First-principles data

Crystal & Symmetry & System & Method & Remark & Result \\
\hline
amorphous SiO2 with 1.4 free OH per nm² & - & top Si atom (originally bonded to 4 O) carrying 1 OCH3 (the surface has 1 H on its O atoms), 1.45 nm^2 surface supercell & r²SCAN+rVV10 & one patch of a glass that a learned potential made; the site is in a strained three-membered ring; the surface is metastable, as it has a lower form & Bader charge q of the silicon atom 3.34 e; sum of the Bader charges of the ligands -0.81 e; outward relaxation of the Si atom -0.26 angstrom; shortest Si–surface bond length 1.60 angstrom; number of unbroken bonds between the Si atom and the surface 2 \\
cristobalite-like GeSe2 & I-42d & interstitial Si & r²SCAN+rVV10 & - & net atomic charge of Si from Bader analysis, defect charge state +2 0.89 e; net atomic charge of Si from Bader analysis, defect charge state +1 1.77 e; net atomic charge of Si from Bader analysis, defect charge state 0 1.60 e; net atomic charge of Si from Bader analysis, defect charge state -1 1.65 e; net atomic charge of Si from Bader analysis, defect charge state -2 1.37 e \\